{"formula": "SnTiO3", "sg": "Amm2", "xc": "r2SCAN meta-GGA", "ρ_calc [g/cc]": 5.614, "mean nearest-neighbour (NN) spacing [angstrom]": 1.923, "unit-cell parameter a [angstrom]": 3.836, "lattice constant b [angstrom]": 5.648, "unit-cell edge length c [angstrom]": 5.859}